1. La4ZrN4 (P-3m1), treated as non-magnetic: r2SCAN cell volume per atom 18.9 Å3/atom
2. Sb2Si3O9 (P63/m): r2SCAN+rVV10 cell volume per atom 13.4 Å3/atom